First-principles data

formula & space group & functional & remark & me* [m_0] \\
\hline
CdMg2C3N6 & C2/m & LDA & doubtful & 1.12 \\